We ran r²SCAN on KSrTa<sub>2</sub>O<sub>6</sub> (P4/mmm) and found that its formation energy is -3.08 eV atom⁻¹. We ran HSE06 on LiV<sub>2</sub>ReO<sub>9</sub> (P4/n) and found that its calculated band-gap energy is 2.40 eV. When P2Se2S (P1) is calculated with r²SCAN+D4, the calculated band-gap energy is 1.56 eV. When SrZrN<sub>2</sub> (P6<sub>3</sub>/mmc) is calculated with r²SCAN, of the electrons alone, at long wavelengths, the Δn is 0.050 and the optical index n is 2.953. When CuMg<sub>4</sub>AsS<sub>3</sub> (P3m1) is calculated with a calculation of effective masses (r²SCAN on HSE06's structure, without spin-orbit coupling) (remark: or more), the m<sub>h</sub>* along the heaviest direction is 50 m0. We ran r²SCAN on Li<sub>2</sub>PtH<sub>2</sub> (Immm) and found that its formation energy is -0.55 eV atom⁻¹. When Cs<sub>2</sub>SrHgSb<sub>2</sub> (Pmc2<sub>1</sub>) is calculated with r²SCAN+rVV10, the theoretical density is 5.99 g/cc and the atomisation energy per atom is 2.36 eV atom⁻¹. When MgSnN<sub>2</sub> (I-42d) is calculated with an optimally tuned hybrid (PBE-based, with a spin-orbit correction), the calculated E<sub>g</sub>,dir − E<sub>g</sub>,fund (OT hybrid functional) is 0.00 eV.